Computed values

KMgFeP2O8 (P21/c, #14)
functional: HSE06
max. abs. magnetic moment per Fe atom (within atomic spheres): 3.98 μB